First-principles data

We ran r²SCAN on W on Ga's site with added H near the interface of amorphous Al2O3 on β-Ga2O3(-201) (7.0 Å from interface 1 on the β-Ga₂O₃ side) (remark: one site in one model; one charge is only metastable; the passivant doesn't stay bonded at the defect; its depth differs with its charge; not checked against measurements) and found that its thermodynamic transition level ε(+1/0) relative to the β-Ga₂O₃ VBM is 3.14 eV.